Calculated properties

Within binary-encounter-Bethe (BEB) theory on G0W0 levels//ωB97X-D3(BJ), gaseous Ge(O)Me2 (name: dimethyloxogermanium) (remark: not checked against measurements) is found to have an electron-impact TICS at 70 eV of 11.5 Å², an electron-impact TICS at 100 eV of 11.2 Å², an electron-impact TICS at 200 eV of 8.84 Å², an electron-impact TICS at 500 eV of 5.17 Å² and an electron-impact TICS at 1000 eV of 3.13 Å².

Within binary-encounter-Bethe (BEB) theory on G0W0 levels//ωB97X-D3(BJ), gaseous SeH(OSiMe3) (name: hydrido(trimethylsiloxo)selenium) (remark: not checked against measurements) is found to have an electron-impact TICS at 70 eV of 19.1 Å², an electron-impact TICS at 100 eV of 18.4 Å², an electron-impact TICS at 200 eV of 14.3 Å², an electron-impact TICS at 500 eV of 8.23 Å² and an electron-impact TICS at 1000 eV of 4.95 Å².